Simulation summary

Crystal & Space group & System & Functional & Surface energy per unit area [J/m2] \\
\hline
InAu2BiSb2 & R3m, no. 160 & (11-20) slab, 7.0 Å thick film & PET-OMat-S (machine-learned potential) & 0.3 \\
MoPt2-type VPt2 & - & (010) slab, 5.7 Å thick film & SevenNet-l3i5 (machine-learned potential) & 2.0 \\